crystal  method  remark  static relative permittivity ε<sub>r</sub>
a-Al–Si–P–O (17.2 at.% Al, 16.9 at.% Si, 1.8 at.% P and 64.1 at.% O)  DFT (r2SCAN)  a learned potential made the glass  5.12
amorphous Hf37Zn37Ta26 oxide  DFT (r2SCAN)  a learned potential made the glass  18.7
amorphous Zr49Ti40Y11 oxide  DFT (r2SCAN)  a learned potential made the glass  23.8
a-Sn–Si–In–Mg–O (18.8 at.% Sn, 10.4 at.% Si, 2.8 at.% In, 2.8 at.% Mg and 65.3 at.% O)  DFT (r2SCAN)  a learned potential made the glass  11.1
amorphous Ge39Si30Se31  DFT (r2SCAN)  a learned potential made the glass  17.2
amorphous Al67Si33 oxide  DFT (r2SCAN)  a learned potential made the glass  7.02
a-Ta–Te–O (14 at.% Ta, 17.1 at.% Te and 69 at.% O)  DFT (r2SCAN)  a learned potential made the glass  19.4
a-Ta–Sc–Hf–O (18.4 at.% Ta, 8.6 at.% Sc, 4.8 at.% Hf and 68.3 at.% O)  DFT (r2SCAN)  a learned potential made the glass  19.0
amorphous Ta50Si43Ti7 oxide  DFT (r2SCAN)  a learned potential made the glass  10.2
a-Ta–Te–O (5.5 at.% Ta, 26.9 at.% Te and 67.6 at.% O)  DFT (r2SCAN)  a learned potential made the glass  25.2
a-Ga–In–Sn–Zn–O (31.1 at.% Ga, 4 at.% In, 2.8 at.% Sn, 2 at.% Zn and 60.2 at.% O)  DFT (r2SCAN)  a learned potential made the glass  11.6
a-Mg–Zn–Ga–Hf–O (12.6 at.% Mg, 12.6 at.% Zn, 10 at.% Ga, 8.2 at.% Hf and 56.6 at.% O)  DFT (r2SCAN)  a learned potential made the glass  13.3
a-Nb–Si–Ti–O (16.8 at.% Nb, 8.9 at.% Si, 4.9 at.% Ti and 69.5 at.% O)  DFT (r2SCAN)  a learned potential made the glass  15.4
a-Ta–Si–O (27.3 at.% Ta, 1.4 at.% Si and 71.2 at.% O)  DFT (r2SCAN)  a learned potential made the glass  16.5
a-Hf–Zr–Te–O (14.7 at.% Hf, 3.7 at.% Zr, 15 at.% Te and 66.7 at.% O)  DFT (r2SCAN)  a learned potential made the glass  17.5
a-La–Hf–O–N (22.1 at.% La, 18 at.% Hf, 41.3 at.% O and 18.6 at.% N)  DFT (r2SCAN)  a learned potential made the glass  25.4
a-Al–Ti–Hf–O (22.6 at.% Al, 8.5 at.% Ti, 5.9 at.% Hf and 62.9 at.% O)  DFT (r2SCAN)  a learned potential made the glass  14.3
a-GeSiAsSe (atomic ratio Ge:Si:As:Se = 19:22:29:30)  DFT (r2SCAN)  a learned potential made the glass  15.8
a-Ta–Nb–Zr–O (15.3 at.% Ta, 11.3 at.% Nb, 2.3 at.% Zr and 71.1 at.% O)  DFT (r2SCAN)  a learned potential made the glass  21.7
amorphous Sn57Ga33Zn10 oxide  DFT (r2SCAN)  a learned potential made the glass  14.0
a-Hf–Mg–Al–O (19.7 at.% Hf, 13.2 at.% Mg, 5.8 at.% Al and 61.3 at.% O)  DFT (r2SCAN)  a learned potential made the glass  15.9
a-SiC:H (52 at.% Si, 38 at.% C and 10 at.% H, density 2.221 g/cm³)  DFT (r2SCAN)  a learned potential made the glass  11.2
a-In–Si–Sn–O (21 at.% In, 10.3 at.% Si, 5.5 at.% Sn and 63.2 at.% O)  DFT (r2SCAN)  a learned potential made the glass  11.4
a-Nb–Ta–Si–O (15.6 at.% Nb, 10.7 at.% Ta, 2.6 at.% Si and 71.1 at.% O)  DFT (r2SCAN)  a learned potential made the glass  19.0